Calculated properties

Calculations on an isolated Cr solute atom in monoclinic Ru5Rh in #8 with r2SCAN meta-GGA yield a ΔH_sol(Cr) of 0.02 eV, a solution energy of Cr referenced to its chemical potential at saturation of 0.56 eV and a Cr solute misfit volume ΔV of -0.8 Å3.
Calculations on a dilute Cr solute in Hf4BN3 in Pm-3m with r2SCAN meta-GGA yield a ΔH_sol(Cr) of 2.37 eV, a solution energy of Cr referenced to its chemical potential at saturation of 2.37 eV and a Cr solute misfit volume ΔV of -4.7 Å3.